Calculated properties

We ran PBE0-D3(BJ) on the gas-phase reaction WPhF5 → WF5 + Ph and found that its W-C bond length to the leaving ligand in the reactant is 2.102 Å, its total Mayer-Wiberg bond order to the leaving ligand is 0.86, its relaxed bond stiffness (inverse compliance) of the bond being cleaved is 253 N/m, its q_Bader(leaving ligand) in the reactant is -0.25 e and its electronic dissociation energy to frozen fragments is 352 kJ mol⁻¹.

We ran PBE0-D3(BJ) on the gas-phase reaction W(CO)5(thf) → W(CO)4(thf) + CO (thf: tetrahydrofuran) and found that its W-C bond length to the leaving ligand in the reactant is 2.037 Å, its total Mayer-Wiberg bond order to the leaving ligand is 0.86, its relaxed bond stiffness (inverse compliance) of the bond being cleaved is 238 N/m, its q_Bader(leaving ligand) in the reactant is -0.31 e and its electronic dissociation energy to frozen fragments is 222 kJ mol⁻¹.